DFT results

Task: estimate the r²SCAN result for CeAm2O6 (P-3m1).
Answer: theoretical total gap width in the non-metallic spin channel 2.62 eV

Q: What does r²SCAN give for H₇Mg₃V (P6₃/mmc, No. 194)?
A: The theoretical total gap width in the non-metallic spin channel is 2.69 eV.